Simulation summary

With PBEsol on r2SCAN+rVV10 geometries, we obtain for an orthorhombic (Pca2_1) Hf0.5Zr0.5O2(001) ferroelectric capacitor with Ti(0001) electrodes at zero bias (8 cation planes thick, ordered alloy, hcp Ti strained to fit the film, abrupt single-domain model, polarization counted from cubic fluorite, polarized from bottom to top, with one O moved from the film's outermost layer into the electrode at the top interface, one per 79 Å², neutral cell) (remark: the same calculation in r2SCAN+rVV10 missed its lab check; the film became distorted at an interface) an energy to move that O into the electrode of -0.76 eV.
Calculations on a shorted capacitor of polar (Pca21) Hf0.5Zr0.5O2 (001) between V-ended VN(111) electrodes (8 cation planes thick, ordered alloy, rock-salt VN strained to fit the film, abrupt single-domain model, polarization counted from cubic fluorite, polarized from bottom to top, with one O moved from the film's outermost layer into the electrode at the top interface, one per 79 Å², neutral cell) with LDA on r2SCAN+rVV10 geometries (remark: the same calculation in r2SCAN+rVV10 missed its lab check; an electrode reconstructed; the vacancy moved or changed its form; the defect may be spread over several sites; includes a change in the film far from the defect) yield an energy to move that O into the electrode of 1.43 eV.